First-principles data

| crystal | symmetry | theory | result |
|---|---|---|---|
| CuAu-type copper indium sulfide | - | r2SCAN | mean on site force constant (Cu) 55 N/m; mean on site force constant (In) 154 N/m; mean on site force constant (S) 142 N/m |
| CrF6Rb2 | Fm-3m, no. 225 | r2SCAN+U | mean on site force constant (Rb) 33 N/m; mean on site force constant (Cr) 619 N/m; mean on site force constant (F) 122 N/m |
| Ca3GaN3 | Cmcm, no. 63 | r2SCAN | mean on site force constant (Ca) 125 N/m; mean on site force constant (Ga) 260 N/m; mean on site force constant (N) 164 N/m |
| BO8P2RbZn | P-1, no. 2 | r2SCAN | mean on site force constant (Rb) 26 N/m; mean on site force constant (Zn) 199 N/m; mean on site force constant (B) 492 N/m; mean on site force constant (P) 1045 N/m; mean on site force constant (O) 393 N/m |
| Cd2OS | I-42d, no. 122 | r2SCAN | mean on site force constant (Cd) 116 N/m; mean on site force constant (O) 149 N/m; mean on site force constant (S) 125 N/m |
| CdSc2Se4 | Fd-3m | r2SCAN+rVV10 | mean on site force constant (Cd) 89 N/m; mean on site force constant (Sc) 116 N/m; mean on site force constant (Se) 111 N/m |
| C8H14O12Sr2 | P21/c | r2SCAN+rVV10 | mean on site force constant (Sr) 126 N/m; mean on site force constant (H) 247 N/m; mean on site force constant (C) 826 N/m; mean on site force constant (O) 456 N/m |
| CuU3O10 | P-1 | r2SCAN | mean on site force constant (Cu) 168 N/m; mean on site force constant (U) 649 N/m; mean on site force constant (O) 179 N/m |